Calculated properties

Calculations on AlLiSiS4 [Pnma] with r²SCAN yield an enthalpy of formation of -1.08 eV atom⁻¹. With r²SCAN, we obtain for Be4Si2C5 [P-3m1] a modulus of rigidity of 130 GPa and a tensile modulus of 321 GPa. Calculations on a (110) slab of orthorhombic ZnSiN2 [Pna21] with r²SCAN yield a surface energy γ of 2.08 J m⁻². Calculations on Pd3BaSb4 [Cmcm] with r²SCAN yield a modulus of rigidity of 14 GPa and a tensile modulus of 41 GPa. With r²SCAN+U, we obtain for K3Na3Ni4O8 [P1] an enthalpy of formation of -1.31 eV atom⁻¹. Calculations on In2Sc4O9 [P-3c1] with HSE06 yield a total magnetic moment per atom of 0.00 Bohr magnetons per atom. Calculations on Os3Bi3O11 [Pn-3] with r²SCAN yield a V/N of 12.0 Å³/atom. With r²SCAN, we obtain for a (102) slab of Au2Cu6BaTe3 [P4mm] a surface energy γ of 0.45 J m⁻². With r²SCAN+rVV10, we obtain for HgMg2Te3 [I-4m2] an enthalpy of formation of -0.73 eV atom⁻¹. Calculations on Hg3Mg2Er [P-3m1] with LDA yield an enthalpy of formation of -0.48 eV atom⁻¹. Calculations on Ti3Mg2Bi4PbO15 [P1] with MPB, on r²SCAN with the gap of HSE06 yield a minimum pitch between two waveguides at 450 nm of 582 nm. With r²SCAN, we obtain for Ni5Be4Si4 [P-43m] a bulk modulus B_0 of 171 GPa. With r²SCAN, we obtain for RuNa4Si [P4/nmm] an enthalpy of formation of -0.16 eV atom⁻¹. With PBEsol, we obtain for Ti2Ge [I4/mmm] a modulus of rigidity of 60 GPa and a tensile modulus of 157 GPa. Calculations on Li3YSb2 [P-3m1] with r²SCAN+rVV10 yield a total magnetic moment per atom of 0.00 Bohr magnetons per atom. With r²SCAN, we obtain for ordered GeSe0.875S0.125 [P-1] a high-frequency dielectric constant ε_∞ (r2SCAN) of 12.39. With r²SCAN, we obtain for NaSbO2 [C2/c] a calculated minimum direct band gap of 1.83 eV. Calculations on Si2C5 [Pna21] with r²SCAN yield an optical permittivity ε_opt of 13.30, a min. optical phonon freq. (Γ point) of 116 cm⁻¹, a highest zone-centre vibrational frequency including the LO shift of 1842 cm⁻¹ and an average polar-mode frequency ⟨ω⟩ of 207 cm⁻¹. With a learned potential, Reuss's bound at 300 K, on a structure that the potential relaxed and DFT didn't, we obtain for ordered K0.75Na2.25Bi [Pm-3m] a MLFF Reuss bound on the bulk modulus at T = 300 K of 16.7 GPa. With HSE06, we obtain for Al6Ga3Sb5As4 [Imm2] a calculated minimum direct band gap of 0.94 eV. Calculations on ordered LiZnIn0.5Ga2.5As4 [Pmm2] with HSE06 yield a calculated band gap of 1.02 eV. Calculations on Ba2AgAs [Fm-3m] with r²SCAN+rVV10 yield a modulus of rigidity of 23 GPa and a tensile modulus of 57 GPa. With HSE06, we obtain for AlLaBa3SiO8 [Pc] a calculated band gap of 5.96 eV. Calculations on Ba2Mg4BiSb3 [P-3m1] with r²SCAN yield a V/N of 33.0 Å³/atom. Calculations on MgCuO2 [Cmme] with Boltzmann equation in the hybrid HSE06 yield a relative weight of the Wigner coherence term in κ_lat at 300 K (BTE with the HSE06 hybrid functional) of 2.36 % and a mean relative phonon linewidth at 300 K (HSE06) of 1.5 %. Calculations on ordered Sr0.5Ca0.5Os3PtSb12 [R-3] with r²SCAN yield a bulk modulus B_0 of 106 GPa. With r²SCAN, we obtain for Mn2Fe2AsS [Cmcm] (remark: the magnetic order is undecided) a max. atomic moment of 4.32 μ_B, a volume magnetization μ_0M of 0.81 T, an abs(P(E_F)) of 62 % and an energy change from FM to the most stable non-FM ordering of -64 meV per magnetic atom. Calculations on Si2C [P43212] with r²SCANh (remark: without LO-TO splitting) yield a highest optical phonon frequency at Γ of 815 cm⁻¹. Calculations on AlLuCaSi2 [Pnma] with r²SCAN yield a modulus of rigidity of 64 GPa and a tensile modulus of 152 GPa. Calculations on Al4Hf2C5 [R-3m] with r²SCAN yield a V/N of 11.8 Å³/atom. With r²SCAN, we obtain for AgPd2Al5O10H2 [P2/m] a V/N of 9.5 Å³/atom. Calculations on HfZr2B6 [R-3m] (spin-orbit: if heavy) with the bands' velocities (r²SCAN, with PBEsol's spin-orbit correction) yield a bare plasma frequency from the r2SCAN functional, after any correction for spin-orbit effects of 4.52 eV.